First-principles data

CuAl2 (I4/mcm), free-standing 0.48 nm diameter [001] nanowire, 6 atoms per repeat, as Al4Cu2, 300 K, current along the wire by RPBE on rescaled r²SCAN geometries (remark: not checked against measurements) => ballistic conductance at E − EF = -0.2 eV 3.08 G₀, ballistic conductance at E − EF = -0.1 eV 2.67 G₀, ballistic conductance at E − EF = +0.1 eV 2.42 G₀, ballistic conductance at E − EF = +0.2 eV 3.91 G₀